compound & space group & case & functional & work function [eV] \\
\hline
TaTiSi$_{4}$ (110) surface & F222, #22 & slab thickness = 4.1 Å & DFT (LDA) & 4.08 \\
Ce$_{2}$BiO$_{2}$(101) slab & No. 139 & 7.6 Å thick film & DFT (PBEsol) & 2.11 \\
Hf4N3 & I4/mmm & (100) surface, 6.7 Å film & DFT (r2SCAN) & 2.72 \\
Al$_{2}$Co (11-20) surface & P-3m1, #164 & slab thickness = 4.1 Å & DFT (PBEsol) & 4.23 \\